## MnO₃P (P3̄1m)
r2SCAN+U results
calculated density: 3.61 g/cm^3

## cadmium zinc selenide (CdZn₃Se₄) (P4̄3m)
r2SCAN results
calculated density: 5.36 g/cm^3
E_coh: 2.76 eV atom⁻¹

## Ba₃Li₄N₆Si₂ (C2/m)
r2SCAN results
calculated density: 4.79 g/cm^3
E_coh: 4.34 eV atom⁻¹

## chromium manganese phosphide (CrMnP₈) (P1)
r2SCAN+rVV10 results
calculated density: 3.98 g/cm^3
E_coh: 3.90 eV atom⁻¹
density of states at the Fermi level: 0.154 per eV per atom